Computed values

- unsupported 2-cation-layer HfO2 (001) slab cleaved from the monoclinic P21/c phase, with 2 × (O replaced by 2 F) on each face per 26 Å² cell: one-shot HSE06 on r2SCAN+rVV10 orbitals and geometries (remark: this method missed its lab check; the k-mesh can miss a band edge) ionization energy (IE) from the bulk VBM to the mean vacuum level of the two faces 10.39 eV
- substrate-free Hf0.5Zr0.5O2 film 6 cation layers thick, cut parallel to the (100) plane of the non-polar Pbcn crystal, indexed on a 4.9 × 5.7 × 5.2 Å cell, Hf and Zr in alternate planes, at +3% biaxial strain, bare: HSE06 on r2SCAN+rVV10 geometries (remark: this method missed its lab check; the k-mesh can miss a band edge) ionization energy (IE) from the bulk VBM to the mean vacuum level of the two faces 8.70 eV
- antipolar o-ZrO2 (100) film (Pbca, freestanding, 6 cation layers thick), indexed on a 10.1 × 5.3 × 5.1 Å cell, at +3% biaxial strain, bare: HSE06 on r2SCAN+rVV10 geometries (remark: not checked against measurements; it may have no barrier to the lower form; only metastable; the k-mesh can miss a band edge) average ionization potential of the two surfaces 8.14 eV, electron affinity averaged over both surfaces 3.30 eV, calculated band-gap energy (counting any surface states) 4.8 eV